Calculations on monoclinic AgAuS in No. 11 (+2% biaxial strain in (100), no Poisson relaxation) with SevenNet-l3i5+D3(BJ) (machine-learned potential) yield a strain-induced change in total energy of 6.340 meV atom⁻¹ and a half-trace of the in-plane stress tensor (compression negative) of 2.186 GPa.
Calculations on rhombohedral Ga3AlP2As2 in No. 160 (+3% biaxial strain in (11-20), no Poisson relaxation) with DFT-PBEsol yield a strain-induced change in total energy of 21.26 meV atom⁻¹ and a half-trace of the in-plane stress tensor (compression negative) of 4.965 GPa.
Calculations on ferroelectric LiNbO3 in No. 161 (-1% isotropic strain within the (0001) plane) with DFT-PBEsol yield a strain-induced change in total energy of 1.469 meV atom⁻¹ and a half-trace of the in-plane stress tensor (compression negative) of -2.284 GPa.
With DFT-PBEsol, we obtain for wurtzite CdSe (+1.5% strain applied along the [11-20] axis) a strain-induced change in total energy of 0.824 meV atom⁻¹ and a uniaxial stress (tension positive) of 0.626 GPa.
Calculations on monoclinic Sr2H4SeS3 in No. 8 (-1% strain applied along the [001] axis) with r²SCAN+D3(BJ) yield a strain-induced change in total energy of 0.140 meV atom⁻¹ and a uniaxial stress (tension positive) of -0.196 GPa.
Calculations on monoclinic In2TaNbO8 in No. 3 (-1.5% isotropic strain within the (010) plane) with DFT-PBEsol yield a strain-induced change in total energy of 4.753 meV atom⁻¹ and a half-trace of the in-plane stress tensor (compression negative) of -4.224 GPa.
With DFT (r2SCAN), we obtain for tetragonal LuSc3S4F4 in No. 107 (+2.25% biaxial strain in (110), no Poisson relaxation) a strain-induced change in total energy of 11.67 meV atom⁻¹ and a half-trace of the in-plane stress tensor (compression negative) of 5.448 GPa.
Calculations on trigonal ordered Sc0.5Al0.5N in No. 156 (-0.8% isotropic strain within the (0001) plane) with MS0 yield a strain-induced change in total energy of 1.486 meV atom⁻¹ and a half-trace of the in-plane stress tensor (compression negative) of -1.941 GPa.
Calculations on trigonal GeSi10C in No. 156 (+1.5% biaxial strain in (11-20), no Poisson relaxation) with DFT (r2SCAN) yield a strain-induced change in total energy of 6.271 meV atom⁻¹ and a half-trace of the in-plane stress tensor (compression negative) of 3.513 GPa.
With DFT (r2SCAN), we obtain for TlPF6 in R-3m (+0.8% biaxial strain in the (0001) plane) a strain-induced change in total energy of 0.263 meV atom⁻¹ and a half-trace of the in-plane stress tensor (compression negative) of 0.351 GPa.
With DFT-PBEsol, we obtain for tetragonal ordered Hf0.5Zr0.5O2 in No. 119 (-0.75% isotropic strain within the (001) plane) a strain-induced change in total energy of 1.452 meV atom⁻¹ and a half-trace of the in-plane stress tensor (compression negative) of -2.064 GPa.
Calculations on rhombohedral Hg2Zn3Se4Te in No. 160 (+0.5% isotropic strain within the (0001) plane) with Stillinger-Weber (force field) yield a strain-induced change in total energy of 0.464 meV atom⁻¹ and a half-trace of the in-plane stress tensor (compression negative) of 0.578 GPa.
Calculations on rhombohedral GeSb2Se2Te2 in No. 166 (-2% isotropic strain within the (10-10) plane) with PET-OMat-S (machine-learned potential) yield a strain-induced change in total energy of 4.219 meV atom⁻¹ and a half-trace of the in-plane stress tensor (compression negative) of -1.201 GPa.
Calculations on titanite-type CaGe2O5 in No. 15 (-2% isotropic strain within the (001) plane) with DFT (r2SCAN) yield a strain-induced change in total energy of 8.041 meV atom⁻¹ and a half-trace of the in-plane stress tensor (compression negative) of -5.822 GPa.
Calculations on HfSnO4 in Cmmm (-4.5% biaxial strain in the (001) plane, other dimensions held) with PET-OMAD-S (machine-learned potential) yield a strain-induced change in total energy of 75.40 meV atom⁻¹ and a half-trace of the in-plane stress tensor (compression negative) of -24.36 GPa.
With CHGNet 0.3.0+D3(BJ) (machine-learned potential), we obtain for rhombohedral MoS2 (-1.6% isotropic strain within the (0001) plane) a strain-induced change in total energy of 6.903 meV atom⁻¹ and a half-trace of the in-plane stress tensor (compression negative) of -3.748 GPa.
Calculations on orthorhombic BaMg2SeS2 in No. 71 (+3% strain applied along the [001] axis) with DFT (r2SCAN) yield a strain-induced change in total energy of 5.396 meV atom⁻¹ and a uniaxial stress (tension positive) of 2.318 GPa.
Calculations on c-BP (-3.6% biaxial strain in (111), no Poisson relaxation) with DFT (r2SCAN) yield a strain-induced change in total energy of 48.98 meV atom⁻¹ and a half-trace of the in-plane stress tensor (compression negative) of -20.02 GPa.
With GFN1-xTB (tight binding), we obtain for trigonal ordered Sn0.25Ge0.125Si0.625 in No. 156 (+1.6% biaxial strain in (0001), no Poisson relaxation) a strain-induced change in total energy of 5.308 meV atom⁻¹ and a half-trace of the in-plane stress tensor (compression negative) of 2.102 GPa.
Calculations on zinc-blende SiC (+3% isotropic strain within the (111) plane) with MEAM (force field) yield a strain-induced change in total energy of 25.31 meV atom⁻¹ and a half-trace of the in-plane stress tensor (compression negative) of 12.62 GPa.
With DFT (r2SCAN), we obtain for cubic MoNiAl2 in No. 225 (+3% isotropic strain within the (001) plane) (remark: doubtful) a strain-induced change in total energy of 16.58 meV atom⁻¹.
With DFT-PBEsol, we obtain for cubic HgTe in No. 216 (+1% strain applied along the [111] axis) a strain-induced change in total energy of 0.535 meV atom⁻¹ and a uniaxial stress (tension positive) of 0.522 GPa.
Calculations on MgCd2S3 in P-3m1 (-1.5% biaxial strain in the (0001) plane) with r²SCAN+D4 yield a strain-induced change in total energy of 4.582 meV atom⁻¹ and a half-trace of the in-plane stress tensor (compression negative) of -2.403 GPa.
Calculations on monoclinic Ag6AsPS8 in No. 6 (-2.4% strain applied along the [100] axis) with DFT-PBEsol yield a strain-induced change in total energy of 1.371 meV atom⁻¹ and a uniaxial stress (tension positive) of -0.376 GPa.
With DFT (r2SCAN), we obtain for rhombohedral Ba2BiTaO6 in No. 148 (+2% biaxial strain in (10-10), no Poisson relaxation) a strain-induced change in total energy of 10.43 meV atom⁻¹ and a half-trace of the in-plane stress tensor (compression negative) of 5.319 GPa.
Calculations on monoclinic ordered Mg0.6Zn0.4O in No. 12 (+1.5% biaxial strain in (010), no Poisson relaxation) with MACE-MPA-0 (machine-learned potential) yield a strain-induced change in total energy of 5.156 meV atom⁻¹ and a half-trace of the in-plane stress tensor (compression negative) of 5.397 GPa.
With DFT (r2SCAN), we obtain for double perovskite Sr2AlTaO6 in No. 225 (-1.2% strain applied along the [001] axis) a strain-induced change in total energy of 1.447 meV atom⁻¹ and a uniaxial stress (tension positive) of -3.335 GPa.
With mBEEF, we obtain for Si2N2O in Cmc21 (+4.5% biaxial strain in the (001) plane, other dimensions held) a strain-induced change in total energy of 62.95 meV atom⁻¹ and a half-trace of the in-plane stress tensor (compression negative) of 18.73 GPa.
Calculations on rhombohedral LaGaO3 in No. 167 (uniaxial strain ∥ [1-100]: +3.6%, transverse dimensions constant) with PET-OMat-S (machine-learned potential) yield a strain-induced change in total energy of 12.17 meV atom⁻¹ and a uniaxial stress (tension positive) of 8.417 GPa.
Calculations on monoclinic LaYMo2N6 in No. 6 (+1.2% strain applied along the [001] axis) with DFT-PBEsol yield a strain-induced change in total energy of 0.745 meV atom⁻¹ and a uniaxial stress (tension positive) of 1.249 GPa.
Calculations on CdZn2STe2 in I-4m2 (-1.5% uniaxial strain along [001]) with DFT (r2SCAN) yield a strain-induced change in total energy of 0.719 meV atom⁻¹ and a uniaxial stress (tension positive) of -0.552 GPa.
With DFT-PBEsol, we obtain for orthorhombic Sr2Mg3O5 in No. 71 (+1.6% strain applied along the [001] axis) a strain-induced change in total energy of 1.876 meV atom⁻¹ and a uniaxial stress (tension positive) of 2.881 GPa.